transition-state theory on rev-vdW-DF2//r2SCAN+rVV10 (no better than guessing on published processes) gives the initial uptake of (1-ethyl-1,4-cyclohexadiene)(ethylbenzene)ruthenium after the inhibitor 3-hexyne (100 Pa; a layer with a one-molecule gap in each cell wherever it stays) on bare Ru(0001) versus amorphous SiO2 with 4.1 OH per nm² (precursor at 10 Pa) (remark: this method missed its lab check on sticking probabilities; first steps on ideal surfaces, not a film's selectivity; one patch of a glass that a learned potential made; the limits are for a further step that takes 1 s or no time; the reference surface relaxed to a lower form; the slab has a lower form; this approach missed its lab check on selectivity; uptake on Ru(0001) is rough; uptake on SiO2 is rough) a lower bound on the orders of magnitude by which uptake is faster on Ru(0001) than on SiO2 at 150 °C of -53.9, a lower bound on the orders of magnitude by which uptake is faster on Ru(0001) than on SiO2 at 250 °C of -43.3, a lower bound on the orders of magnitude by which uptake is faster on Ru(0001) than on SiO2 at 350 °C of -36.1, an orders of magnitude by which uptake on Ru(0001) is faster than on SiO2 at 150 °C, upper limit of -47.8, an orders of magnitude by which uptake on Ru(0001) is faster than on SiO2 at 250 °C, upper limit of -35.5 and an orders of magnitude by which uptake on Ru(0001) is faster than on SiO2 at 350 °C, upper limit of -28.9.